Simulation summary

| Formula | Symmetry | Method | Theoretical energy gap [eV] |
|---|---|---|---|
| Cs₂CuInBr₆ | Fm3̄m | HSE06 hybrid DFT | 0.36 |